CdAlF5 (Immm)
functional: r2SCAN+rVV10
remark: without LO-TO splitting
top zone-centre optical mode: 669 1/cm

ThPaPt2 (P21/c)
functional: r2SCAN, from the Fermi surface
direction-averaged plasma frequency: 2.59 eV

NaTe2O6 (C2/m)
functional: PBEsol
ρ_calc: 4.43 g/cc

CsLi2PbCl5 (P4/mmm)
functional: r2SCAN+rVV10
total magnetic moment per atom: 0.0 μ_B/atom

LaYTc4Si4 (P4/mmm)
functional: r2SCAN
V/N: 18 Å^3/atom

Sc3Mg2In (P-3m1)
functional: isotropic Eliashberg theory in r2SCAN
superconducting Tc within the isotropic approximation to Eliashberg theory: 0.0 K

TlAcSe2 (I41/amd)
functional: r2SCAN
computed bandgap energy: 1.6 eV

Cs5CuI4 (P4/m)
functional: r2SCAN+rVV10
static εr: 7